Simulation summary

According to r2SCAN, an O atom (bonded to 1 In and 2 Ga; 3.82 Å from the defect) at interstitial H (charge +1; as a hydroxyl; nearest metals Ga at 2.4 Å, Ga at 2.5 Å, Ga at 2.9 Å, In at 3.0 Å and Ga at 3.1 Å) in amorphous In-Ga-O with In:Ga = 1:5 (remark: such values missed their lab check; a learned potential made the glass; includes a lasting rearrangement of the glass) has a ¹⁷O quadrupole coupling C_Q (eQV_zz/h) of 5.11 MHz and a ηQ of 0.23. According to r2SCAN, B at a vacancy trap on the V sublattice of VC (space group Fm-3m) (remark: not checked against measurements; run without spin, though r2SCAN would give the crystal moments; the lone vacancy reconstructs, with host C displaced off the lattice sites) has a log10 of the vacancy-to-host-atom ratio at which half of the boron is trapped at 100 °C of -35.7, a log10 of the vacancy-to-host-atom ratio at which half of the boron is trapped at 400 °C of -20.0 and a log10 of the vacancy-to-host-atom ratio at which half of the boron is trapped at 800 °C of -12.7. At the HSE06 level, Br on the P site (BrP) in zinc-blende BP (space group F-43m) shows a minimum Br–B interatomic distance in charge state +1 of 2.15 angstrom, an off-centre displacement of the Br atom at charge +1 of 0.03 angstrom, a minimum Br–B interatomic distance in charge state 0 of 2.15 angstrom and an off-centre displacement of the Br atom at charge 0 of 0.02 angstrom. At the rev-vdW-DF2 level, N2O/TiN(111) (Ti-terminated, clean) (adsorbed as the whole molecule, 1.08 per square nanometre) (remark: may include a change of the slab's magnetic state; at best metastable, as a reacted form is lower in r2SCAN+rVV10) shows a d_min(N_ads-Ti_surf) of 2.04 angstrom. At the RPBE level, H diffusion along the coincidence interface of Mo(110) with bcc Ta(110) (matched at 9:8 surface cells, rotated by 19.5°, Ta strained by 1.1% and 1.1%) (remark: the same calculation in r2SCAN missed its lab check; an idealized interface; an atom of the conductor has entered the other material) shows an energy of H in the substitutional position above its ground-state configuration there of 1.02 eV. According to HSE06 on r²SCAN+rVV10 geometries, monoclinic P21/c HfO2 co-doped with Ba (6.25%) and Nb (12.5%) on the cation sublattice (zero stress, one Hf26Nb4Ba2O64 special quasirandom structure (SQS)) (remark: not checked against measurements) has a highest occupied electronic level measured from that of the polar Pca2_1 structure, with energies lined up at the anions of -0.22 eV and a conduction-band-minimum shift from the polar Pca21 phase's value, anion-aligned of 0.02 eV. At the LC-ωPBE-D3(BJ)/SMD//B3LYP-D4 level, aqueous-phase rupture of the Hf–N linkage in Hf(OH)3-NH2, a molecular model of surface-oxidised hafnium nitride, by HF together with H3O⁺ (reactants plus 3 explicit H2O, preformed etchant complex conc. 1 M, incoming group attaches to the metal first) (remark: this method missed its lab check; the change with temperature is unreliable; the metal has fewer neighbors than in many solids, so may react far more easily than its film; the metal may hold too few waters; ωB97M-V's barriers on metals are below measured ones) shows a base-10 logarithm of the per-bond Eyring rate in s⁻¹ at 80 °C and a pre-associated etchant concentration of 1 mol L⁻¹ of 6.1. At the LAK on r²SCAN geometries level, an O atom (bonded to 1 In, 2 Ga and 1 Zn at 1.85 to 2.21 Å) in amorphous In-Ga-Zn oxide (In:Ga:Zn = 3:2:1) (defect-free, quenched sample 6) (remark: such values missed their lab check; a learned potential made the glass) shows a ¹⁷O quadrupole coupling C_Q (eQV_zz/h) of 2.58 MHz. According to r²SCAN-D4/SMD//B3LYP-D4, acid hydrolysis of the W–O bond in the WO3 cluster model WO2(OH)-OWO2OH by aqueous H3O⁺ (hydrolysis reaction, 3 additional explicit waters, etchant concentration 1 mol/L) (remark: this method missed its lab check; the change with temperature is unreliable; the metal has fewer neighbors than in many solids, so may react far more easily than its film; the metal may hold too few waters; ωB97M-V's barriers on metals are below measured ones; forms with a further bridge, which can be much lower, were left out) has a log10 of the Eyring rate constant per bond (s⁻¹) at 80 °C and 1 M etchant of 6.0 and a log10 of the Eyring rate constant per bond (s⁻¹) at 160 °C and 1 M etchant of 6.2. According to HSE06, an O vacancy with added 2 F near the interface of La-doped HfO2/SiO2 on Si(001) (0.2 Å into the amorphous HfO2 from interface 2, the first interface of SiO2 with HfO2) (remark: one site in one model; includes a wider rearrangement of the stack; a lower structure may be missing; not checked against measurements) has a passivation reaction energy referenced to molecular F2 (EF at Si mid-gap, negative = exothermic) of -8.11 eV and a passivation reaction energy (negative if exothermic) from 2 HF, releasing H2 (Fermi level at mid-gap of Si) of -2.30 eV. According to binary-encounter-Bethe (BEB) theory on G0W0 levels//ωB97X-D3(BJ), gaseous SbH2I (name: dihydridoiodoantimony) (remark: this method missed its lab check) has a total electron-impact ionization cross section at the peak of 11.6 Å². At the r2SCAN level, Sc on the La site (ScLa) in A-type La2O3 (defect charge of 0) (remark: such values missed their lab check, which had only other elements) shows a mean initial-state La 3d binding energy shift of 3 atoms at 3.5 Å from the defect centre, relative to the pristine crystal of 0.04 eV and a mean initial-state La 3d binding energy shift of 5 atoms at 3.9 Å from the defect centre, relative to the pristine crystal of 0.07 eV. According to TASK, Zn on Hf's site near the interface of amorphous HfO2 on amorphous In3GaZn2O8 (0.1 Å into the amorphous In3GaZn2O8 from interface 1, at a site bonded to 6 O) (remark: one site in one model; a metastable level in HSE06; the glass itself may hold the carrier; involves a charge at which the stack's own anions bond to each other; the same calculation in HSE06 missed its lab check) has an Et − Ev (0/-1), a-In3GaZn2O8 of 0.57 eV. According to rev-vdW-DF2, F atom adsorbed on Ru(0001) at a CN precoverage of 3.9 nm⁻² (lateral cell area: 1.02 nm²) has a d_min(F–Ru), adsorbate F to surface Ru of 1.93 angstrom. According to r2SCAN, a Ga atom (with a share of the trapped electrons; neighbours O at 1.90, 1.90 and 1.92 Å; nearest metal Zn at 2.34 Å; 1.37 Å from the defect) at an O vacancy (charge 0; the missing O was bonded to 2 Ga and 1 Zn; nearest metals Ga at 1.4 Å, Zn at 1.9 Å, Ga at 2.0 Å, Ga at 3.3 Å and Ga at 3.4 Å) in amorphous Ga-Zn-O with Ga:Zn = 1:1 (remark: such values missed their lab check; a learned potential made the glass) has a C_Q (e²qQ/h) of ⁷¹Ga of -16.8 MHz and a ηQ of 0.71. At the r2SCAN level, the F-43m InAs host with chlorine incorporated at 3.12% of the arsenic lattice positions (5.6×10²⁰ cm⁻³) (periodic array of neutral dopants, at the undoped r2SCAN+rVV10 lattice, site symmetry mm2, no spin-orbit coupling) (remark: not checked against measurements; the host is distorted throughout the cell) shows a conduction band velocity normalized to the undoped band's at the level one electron per dopant would reach (corrected for the dopant array's band folding) of 0.83, a spectral weight of the unfolded conduction band at the hypothetical EF for n = N_dopant of 75 %, a site-projected CB weight on Cl (at the filling level for 1 electron/dopant) of 0.4 % and a host CB weight on the substitution site before doping (at EF for one electron per dopant) of 1.1 %.